Formula	Case	Functional	Calculated band gap [eV]
L12 TiIr₃	under biaxial strain of -2% in the (111) plane	MS2	0.00